r2SCAN gives SrZn11Ga [C2/m] an ε_2^inter(0.5 eV) of 89, an ε_2^inter(0.75 eV) of 79, an ε_2^inter(1 eV) of 72, an ε_2^inter(1.25 eV) of 60, an ε_2^inter(1.5 eV) of 55 and an ε_2^inter(2 eV) of 35. r2SCAN gives La3Rh3Zn [Cmcm] an ε_2^inter(3 eV) of 16 and an ε_2^inter(5 eV) of 7.5. r2SCAN gives Ag₅Al₄ [P1̄, #2] an ε_2^inter(3 eV) of 14 and an ε_2^inter(5 eV) of 2.7. r2SCAN predicts that Mg2Ag4Zn [Cmmm] has an ε_2^inter(0.5 eV) of 95, an ε_2^inter(0.75 eV) of 70, an ε_2^inter(1 eV) of 31, an ε_2^inter(1.25 eV) of 19, an ε_2^inter(1.5 eV) of 13 and an ε_2^inter(2 eV) of 6.5. r2SCAN predicts that TiNb₂Au [P4mm, #99] has an ε_2^inter(3 eV) of 16 and an ε_2^inter(5 eV) of 12. r2SCAN predicts that BaGe₅ [Imma, #74] has an ε_2^inter(3 eV) of 22 and an ε_2^inter(5 eV) of 7.5. r2SCAN gives VWIr₃ [P1̄, #2] an ε_2^inter(3 eV) of 27 and an ε_2^inter(5 eV) of 12. r2SCAN gives Ba₂Au₄Ga₃Ge [P4̄m2, #115] an ε_2^inter(0.5 eV) of 77, an ε_2^inter(0.75 eV) of 46, an ε_2^inter(1 eV) of 38, an ε_2^inter(1.25 eV) of 32, an ε_2^inter(1.5 eV) of 25 and an ε_2^inter(2 eV) of 22. r2SCAN gives GdAu2In [Fm-3m] an ε_2^inter(0.5 eV) of 75, an ε_2^inter(0.75 eV) of 53, an ε_2^inter(1 eV) of 44, an ε_2^inter(1.25 eV) of 37, an ε_2^inter(1.5 eV) of 19 and an ε_2^inter(2 eV) of 12. r2SCAN gives WPd₄Pt₄ [I4/mmm, #139] an ε_2^inter(0.5 eV) of 80, an ε_2^inter(0.75 eV) of 63, an ε_2^inter(1 eV) of 57, an ε_2^inter(1.25 eV) of 57, an ε_2^inter(1.5 eV) of 56 and an ε_2^inter(2 eV) of 38. r2SCAN+rVV10 gives Sc₆Bi₅Sb [C2/m, #12] an ε_2^inter(0.5 eV) of 7.1, an ε_2^inter(0.75 eV) of 6.1, an ε_2^inter(1 eV) of 14, an ε_2^inter(1.25 eV) of 17, an ε_2^inter(1.5 eV) of 18 and an ε_2^inter(2 eV) of 17. r2SCAN gives MgZr₂Zn₆ [P6/mmm, #191] an ε_2^inter(3 eV) of 14 and an ε_2^inter(5 eV) of 10. r2SCAN predicts that SrY4Al5 [P4/mmm] has an ε_2^inter(3 eV) of 14 and an ε_2^inter(5 eV) of 4.0. r2SCAN predicts that Y2Ir4ZnSn3 [P-4m2] has an ε_2^inter(0.5 eV) of 62, an ε_2^inter(0.75 eV) of 34, an ε_2^inter(1 eV) of 26, an ε_2^inter(1.25 eV) of 22, an ε_2^inter(1.5 eV) of 21 and an ε_2^inter(2 eV) of 18. r2SCAN+rVV10 predicts that YbLu₂Po₄ [P2/m, #10] has an ε_2^inter(0.5 eV) of 4.6, an ε_2^inter(0.75 eV) of 2.8, an ε_2^inter(1 eV) of 2.1, an ε_2^inter(1.25 eV) of 1.8, an ε_2^inter(1.5 eV) of 2.3 and an ε_2^inter(2 eV) of 1.0. r2SCAN predicts that CuAg₂Zn₄ [C2/m, #12] has an ε_2^inter(0.5 eV) of 78, an ε_2^inter(0.75 eV) of 70, an ε_2^inter(1 eV) of 48, an ε_2^inter(1.25 eV) of 38, an ε_2^inter(1.5 eV) of 30 and an ε_2^inter(2 eV) of 17.